First-principles data

r2SCAN+rVV10 gives the etch step (*O)2SiF(OH) + HF(g) + NH3(g) → (*O)SiF2(OH) + *OH + NH3(g) (HF breaking the Si-O back bond, with NH3 as the proton's relay) on amorphous SiO₂ with an OH coverage of 4.1 nm⁻² (initial first coordination shell of one Si: F at 1.59 Å and O at 1.59, 1.61, 1.63 Å, in-plane cell area 1.45 nm²) (remark: one patch of a glass that a learned potential made; one site of one small amorphous model; the reference surface relaxed to a lower form; the surface is metastable, as it has a lower form) a new Si–F bond length in the product of 1.58 Å and a new O–H bond length in the product of 0.96 Å.

r2SCAN+rVV10 gives the etch step (*Si)GeF3 + F2(g) → *SiF + GeF4(g) (F2 breaking the last Ge-Si back bond; once the site has reacted with 2 F2; Ge in place of the reacting Si atom) on Si(100)-(2×1), with one F on each dimer atom (1.18 nm² cell) a new Si–F bond length in the product of 1.61 Å.